DFT results

| compound | symmetry | case | theory | remark | result |
|---|---|---|---|---|---|
| ordered MoS1.5Te0.5 | Pmc21 | ultrathin sheet, 3 layers | hybrid DFT (HSE06) | - | calculated band gap 0.00 eV |
| Ti2MoSb | P4/mmm | point defect Ag_Ti, 1 in 16 | r²SCAN+D3(BJ)-ATM+SOC | - | density of states within about 0.4 eV of the Fermi energy 0.649 states/eV per atom |
| Ba2NaLiTe2F2 | P-4m2 | - | M05 | - | calculated band gap 4.49 eV |
| YPt2Si | Pnma | point defect Al_Si, 1 in 8 | r²SCAN+SOC | doubtful: it includes the strain energy of another functional's geometry | energy of substitution -0.10 eV |
| AuAlS2(010) surface | P2/c | 7.1 Å film | HSE03 | doubtful: it includes the strain energy of another functional's geometry | γ_surf 0.09 J/m^2 |
| Au6Zn8Ga(0001) surface | R-3 | 10.7 Å film | GAM | - | workfunction 4.06 eV |
| Ru2AuAl3 | - | thin film exposing the (110) face, about 11 Å thick (on the ordered crystal's own axes), with Mg for the outermost Al | DFT (r2SCAN) | - | workfunction 4.21 eV |
| Au3Ga2Al | Pmmn | (001) surface, 15.7 Å film | DFT-PBEsol | - | density of states within about 0.2 eV of the Fermi energy 0.295 states/eV per atom |
| MnFe2CoNi2 | P4mm | (110) surface, 3.5 Å film | hybrid DFT (HSE06) | - | density of states within about 0.2 eV of the Fermi energy 0.216 states/eV per atom; spin polarization near the Fermi level 35.15 %; largest local magnetic moment (spin contribution) 4.174 μB |
| ordered Hf0.5Ti0.5N | R3m | - | DFT (r2SCAN) | - | lattice parameter a 3.354 angstrom; lattice constant c 16.40 angstrom |
| Ca4O3F2(110) surface | C2/m | 12.6 Å film | hybrid DFT (HSE06) | - | electron affinity χ 1.35 eV |
| Ni5Al | Pmmn | - | DFT-PBEsol | - | lowest ω_opt(Γ) (< 0 if imaginary) 95.95 cm^-1 |
| Fe7Ni2(0001) surface | P-3m1 | 7.3 Å film | EAM (force field) | - | γ_surf 2.05 J/m^2 |
| La4Sb3O4 | C2 | point defect V_La⁰ (site 3 of 3), 33-atom cell | DFT-PBEsol | - | density of states within about 0.4 eV of the Fermi energy 0.259 states/eV per atom |
| Pd7Al3 | C2/m | - | DFT (r2SCAN) | - | lattice parameter a 13.59 angstrom; lattice parameter b 4.054 angstrom; lattice constant c 5.415 angstrom; theoretical density 9.507 g/cc; mean NN distance 2.536 angstrom; β (conventional cell) 104.8 ° |
| Y4GaTeSe2 | P2/m | - | r²SCAN+SOC | - | density of states within about 0.4 eV of the Fermi energy 0.351 states/eV per atom |
| Ca3La4(101) surface | I4/mmm | 11.1 Å film | DFT (r2SCAN) | - | workfunction 2.83 eV |
| Ga2GeS | I-42d | - | DFT (r2SCAN) | - | CBM effective mass 0.08 m0 |
| MgHgZnTe3 | Cm | point defect Bi_Hg, 1 in 6 | DFT (r2SCAN) | - | lattice parameter a 14.94 angstrom; lattice parameter b 4.520 angstrom; lattice constant c 6.462 angstrom; average distance from the dopant site to its 4 nearest neighbors 3.126 angstrom; relative change in mean atomic volume 1.342 % |
| Ca2SiTe2Se2 | Cmmm | - | CAM-B3LYP | - | V/N 31.8 Å^3/atom |
| Sr2Cu3O5 | Cmmm | (100) surface, 3.9 Å film | hybrid DFT (HSE06) | doubtful: it includes the strain energy of another functional's geometry | γ_surf 0.92 J/m^2 |
| ordered MnAs0.5Sb0.5 | P-6m2 | - | PBEsol+SOC | - | density of states within about 0.2 eV of the Fermi energy 0.631 states/eV per atom; largest local magnetic moment (spin contribution) 3.360 μB; max. abs. orbital moment on a single atom 0.039 μB |
| CrCoP | Pnma | point defect Te_P, 1 in 8 | DFT (r2SCAN) | doubtful: it includes the strain energy of another functional's geometry | energy of substitution 2.83 eV |
| Na2PdCl6 | - | sheet | optB86b-vdW | - | electron affinity χ 6.06 eV |
| V3Cr2Al2 | R-3m | point defect Vac_Cr⁰, 28-atom cell, from the pure elements | DFT (r2SCAN) | doubtful: it includes the strain energy of another functional's geometry | ΔEf 1.99 eV |
| Ag7In6 | R-3m | point defect V_In⁰ (8-fold site), 26-atom cell | DFT (r2SCAN) | - | density of states within about 0.4 eV of the Fermi energy 0.339 states/eV per atom |
| Al7GeC4O4 | Cm | close pair | TPSS | doubtful: it includes the strain energy of another functional's geometry | pair interaction energy (negative = attractive) -0.525 eV |
| AuCuSn2 | P3m1 | point defect Cd_Sn (site 1 of 8), 1 in 24 | DFT (r2SCAN) | - | density of states within about 0.4 eV of the Fermi energy 0.329 states/eV per atom |
| BaAl2Se2Te2 | Cccm | point defect V_Al⁰, 28-atom cell | PBE0 | - | calculated HOMO-LUMO gap 1.558 eV; total spin magnetic moment of the cell 1 μB; largest local magnetic moment (spin contribution) 0.293 μB |
| Ti2NbRu3 | - | thin film exposing the (110) face, about 9 Å thick ({110} on the underlying cubic axes), with Ir for the outermost Ru | rev-vdW-DF2 | - | workfunction 4.75 eV |
| InSb | Cmcm | - | hybrid DFT (HSE06) | - | density of states within about 0.4 eV of the Fermi energy 0.299 states/eV per atom |
| Ag3PtAu4Al8 | P1 | - | AM05 | doubtful | density of states within about 0.4 eV of the Fermi energy 0.224 states/eV per atom |